Computed values

Ba2Mg(BO3)2 (R-3m), Li atom occupying a Mg lattice site by r²SCAN with HSE06 band edges (remark: further charges may be stable) → number of unpaired electrons per defect of charge 0 1, number of unpaired electrons per defect of charge -1 0.00
melilite-type strontium zinc silicate, small hole polaron by DFT-r2SCAN → self-trapping energy 0.59 eV, E_t − E_v 1.62 eV, lattice deformation energy 1.03 eV
ZnAlAsS (R3m), Zn vacancy, at the allowed chemical potentials that minimize its formation energy by r²SCAN with HSE06 band edges (remark: further charges may be stable) → defect formation energy at the valence band maximum (q = -1) 2.49 eV, defect formation energy at the valence band maximum (q = -2) 3.63 eV
In2SnSe4(001) surface (C2/m), terminated by a half layer of SnSe2, with In beneath by r²SCAN+rVV10 → WF 4.95 eV
ZnBeSe2(100) surface (Pmc2_1), BeSe-terminated, with ZnSe beneath, from the bulk band edges by DFT-r2SCAN → electron affinity 3.01 eV
BaTm2S4(101) surface (Pnma), S-terminated, with S, Tm, S and S beneath, from the bulk band edges by r²SCAN+rVV10 (remark: 4f levels left out) → electron affinity 4.38 eV
C12H16AgBF4N4O2(110) surface (P-4), terminated by H (out of HF), with N, C, CH and H2N beneath, from the bulk band edges by DFT-HSE06 → ionization energy 7.58 eV
Zn4TeSe3 (P-43m), F on Se's site by DFT-HSE06 → trap level E_t − E_v (+/−) 1.64 eV, trap depth E_c − E_t (+/−) 0.49 eV